Formula & System & Method & Density of states within about 0.4 eV of the Fermi level [states/eV per atom] \\
\hline
CaC2-type lanthanum dicarbide & neutral C self-interstitial, 24-atom supercell & r²SCAN & 0.329 \\